Simulation summary

According to LAK on r2SCAN geometries, an O atom (bonded to 3 Ga and 1 Zn at 1.90 to 2.13 Å) in amorphous gallium-zinc oxide (5:1 Ga:Zn) (quenched sample no. 7, free of defects) (remark: such values missed their lab check; a learned potential made the glass; the sign means little, as η is near 1) has a C_Q(¹⁷O) of 2.15 MHz.

At the r2SCAN level, an In atom (bonded to 6 O; to 5 O without the defect; 2.28 Å from the defect) at an O vacancy holding two H (charge +2; as one H on metal and a hydroxyl; the missing O was bonded to 2 In and 1 Ga; nearest metals Ga at 1.9 Å, In at 2.3 Å, In at 2.4 Å, In at 3.4 Å and Ga at 3.5 Å) in amorphous indium-gallium oxide (1:2 In:Ga) (remark: not checked against measurements; a learned potential made the glass; includes a lasting rearrangement of the glass; without the cell's charged background, about 0.2 eV higher per unit of positive charge; with the core hole its sign may differ) shows an initial-state chemical shift of the In 1s binding energy from its mean in the defect-free film of 0.43 eV and an initial-state indium 1s core-electron binding energy minus that of the same atom without the defect of 0.43 eV.

At the PBEsol on HSE06 geometries level, Sb_{Y} in bixbyite Y2O3 (charge -3, spin 1/2, on the Y site with 6 O at a mean 2.28 Å, about C2 symmetry, nucleus: Y with 6 O at 2.19 to 2.35 Å, 5.85 Å from the atom with the most spin, mean of 2 alike) (remark: this charge is never the stable one) shows a net unpaired spin inside the atomic Voronoi polyhedron of 0.004 electrons.

At the PBEsol level, La/V co-doped tetragonal HfO2 (P42/nmc) with 6.25% La and 6.25% V on the cation sites (fully relaxed Hf28La2V2O64 supercell, one special quasi-random structure) (remark: not checked against measurements; the tetragonal cell is distorted, and is tetragonal only on average) shows a pseudocubic short-axis length of 5.080 Å, an intermediate pseudo-cubic cell parameter of 5.110 Å and a longest pseudocubic lattice parameter of 5.187 Å.

At the r2SCAN level, Cl hopping between interstitial positions in TaB2 (P6/mmm) (highest TS for 2D diffusion in the (001) plane, Cl coordination: 2 B + 2 Ta) (remark: the real crystal is probably full of vacancies, unlike this ideal one) shows a Bader charge on Cl of -1.10 e and a Cl Bader volume of 12.2 Å3.

At the ωB97M-V/SMD//B3LYP-D4 level, the wet-etch step in which aqueous H2O2 breaks the Ga-O bond of the Ga2O3 cluster model Ga(OH)F(H2O)-OGa(OH)2(H2O) while keeping its own O-O bond (3 additional explicit water molecules, 1 M etchant, pathway in which the metal first binds the incoming group) (remark: this method missed its lab check; the metal has fewer neighbors than in many solids, so may react far more easily than its film; the metal may hold too few waters; ωB97M-V's barriers on metals are below measured ones; forms with a further bridge, which can be much lower, were left out) shows a Gibbs free energy barrier at 25 °C (largest rise from the reactants or any preceding minimum) of 40.5 kJ mol⁻¹ and a log10(k_Eyring/s⁻¹) per bond at 25 °C with 1 mol/L etchant of 5.7.

At the BEEF-vdW on rev-vdW-DF2 geometries level, an ordered monolayer of the carboxylic acid C19H38O2 (R-COOH → RCOO* + H*, R = octadecyl, H* on a surface anion) on bare SnO2(110) in the rutile structure (molecular coverage 4.66 nm⁻², 2 per periodic cell) (remark: not checked against measurements; sensitive to the slab's thickness; not every molecule is bonded to the surface; protons moved, so the layer isn't quite the equation's product) shows an energy change per molecule on reaction of the gas with the uncoated surface (negative if energy is released) of -2.61 eV.

According to transition-state theory with Eckart tunneling on ωB97M-V//ωB97X-D3(BJ), the gas-phase abstraction Pt(CH3)2(cod) + O → Pt(cyclo[CH2CH2CHCHCH2CHCHCH])(CH3)2 + OH (cod: 1,5-cyclooctadiene) (remark: not checked against measurements; overstated, as the saddle lies below the reactants) has a log₁₀ of the second-order rate constant (cm³ molecule⁻¹ s⁻¹) in the infinite-pressure limit at 100 °C of -9.4, a log₁₀ of the second-order rate constant (cm³ molecule⁻¹ s⁻¹) in the infinite-pressure limit at 200 °C of -9.6, a log₁₀ of the second-order rate constant (cm³ molecule⁻¹ s⁻¹) in the infinite-pressure limit at 300 °C of -9.9 and a log₁₀ of the second-order rate constant (cm³ molecule⁻¹ s⁻¹) in the infinite-pressure limit at 400 °C of -10.2.